Simulation summary

r2SCAN+U predicts that Mn3Cr(PO4)6 (R3, No. 146) has a site moments (Cr) of 0.70 μB.

r²SCAN gives Np3Si2 (P4/mbm, No. 127) a site moments (Si) of -0.08 μB.

r2SCAN+U+rVV10 predicts that NiCrCl6 (P-31m) has a site moments (Ni) of 1.41 μB, a site moments (Cr) of 2.59 μB and a site moments (Cl) of -0.04 μB.

r2SCAN+rVV10 predicts that KPb2PuBr8 (P2/m, No. 10) has a site moments (Pu) of 4.80 μB.

r²SCAN gives FeCo3 (P6_3/mmc, No. 194) a site moments (Fe) of 2.94 μB and a site moments (Co) of 1.92 μB.

r2SCAN+U gives Rb4Mg3MnF12 (Im-3m) a site moments (Mn) of 4.27 μB.

r²SCAN gives Sr3RhPd (P2_1/c, No. 14) a site moments (Rh) of 0.09 μB.

r²SCAN gives Co2MoSi (P4/mmm, No. 123) a site moments (Co) of 0.64 μB, a site moments (Mo) of 0.07 μB and a site moments (Si) of -0.03 μB.